Computed values

crystal, space group, case, functional, remark, result
ordered SrHf0.5Zr0.5O3, "I4/m, No. 87", (001) in-plane biaxial strain of +1.6%, r²SCAN, -, E_strain 6.545 meV per atom; half-trace of the in-plane stress tensor (compression negative) 4.644 GPa
MnPO4, Cmcm, +2% biaxial strain in the (001) plane, GGA-PBEsol, doubtful: it includes the strain energy of another functional's geometry, E_strain 13.14 meV per atom
ordered Ge1.5Si1.5N4, "Imm2, No. 44", (001) in-plane biaxial strain of +2%, r²SCAN, -, E_strain 11.03 meV per atom; half-trace of the in-plane stress tensor (compression negative) 9.636 GPa
Co5Pd3, "C2/m, No. 12", uniaxial strain ε = -4.5% along [010], GGA-PBEsol, doubtful, E_strain 26.33 meV per atom
Sc2TeSe, P3m1, +1.6% biaxial strain in the (0001) plane, PBE+D3(BJ), -, E_strain 3.256 meV per atom; half-trace of the in-plane stress tensor (compression negative) 1.414 GPa
B2 NiMn, -, "+2% biaxial strain parallel to (001), zero out-of-plane strain", PET-OMat-S (machine-learned potential), -, E_strain 9.481 meV per atom; half-trace of the in-plane stress tensor (compression negative) 5.869 GPa
CuPt-type In0.5Ga0.5As, -, uniaxial strain ε = +1.5% along [0001], SevenNet-0+D3(BJ) (machine-learned potential), -, E_strain 1.274 meV per atom; uniaxial stress (tension positive) 1.089 GPa
Sc2InAl3Mg3O12, "Cm, No. 8", (001) in-plane biaxial strain of +0.5%, GGA-PBEsol, -, E_strain 0.409 meV per atom; half-trace of the in-plane stress tensor (compression negative) 1.434 GPa